DFT results

Compound  Case  Method  Nuclear quadrupole coupling constant (NQCC) of gallium-69 [MHz]  N↑ − N↓ in the atom's Voronoi cell [electrons]
gallium nitride  Ca–vacancy defect pair (Ca_Ga–V_N), charge +1, spin 1/2, about Cs symmetry, nucleus: Ga with 4 N at 1.93 to 1.99 Å, 3.04 Å from the atom with the most spin, mean of 2 alike  PBEsol on HSE06 geometries  13.0  0.005